palladium germanide Pd13Ge2 (space group No. 2), (11-2) surface plane / DFT-r2SCAN / electron work function: 5.0 eV
(0001) triple perovskite LiBa3Os2O9 surface / DFT-r2SCAN / electron work function: 3.5 eV
Zr2Ag3 intermetallic (space group No. 129), (110) surface plane / DFT-r2SCAN / electron work function: 4.2 eV
(111) Sc2SbO surface (space group No. 59) / DFT-r2SCAN / electron work function: 3.7 eV
BaPd3Au2 (space group P6/mmm), (20-21) surface / DFT-r2SCAN / electron work function: 3.8 eV
Sc2Al intermetallic (space group No. 194), (10-12) surface plane / DFT-r2SCAN / electron work function: 3.7 eV
praseodymium molybdenum nitride Pr3Mo2N6 (space group No. 139), (103) surface plane / DFT-r2SCAN / electron work function: 2.8 eV
Fe2Pt5 intermetallic (space group No. 15), (010) surface plane / DFT-r2SCAN / electron work function: 5.2 eV
LiAu3 intermetallic (space group No. 221), (221) surface plane / DFT-r2SCAN / electron work function: 4.4 eV
Na2HgPb intermetallic (space group No. 63), (100) surface plane / r2SCAN+rVV10 / electron work function: 2.5 eV
Ba2PdSn6 intermetallic (space group No. 164), (10-10) surface plane / DFT-r2SCAN / electron work function: 2.9 eV
CrSi (space group P213), (110) surface, no spin / DFT-PBEsol / electron work function: 5.0 eV; vs expt.: CrSi (P213): work function = 3.47 eV (298 K)
(210) FeB-type ZrGe surface / DFT-r2SCAN / electron work function: 4.1 eV
tantalum vanadium boride TaVB3 (space group No. 63), (170) surface plane / DFT-r2SCAN / electron work function: 4.7 eV
FeIr2 intermetallic (space group No. 71), (001) surface plane / DFT-r2SCAN / electron work function: 4.3 eV
scandium titanium iridium boride Sc2TiIr5B2 (space group No. 127), (101) surface plane / DFT-r2SCAN / electron work function: 3.6 eV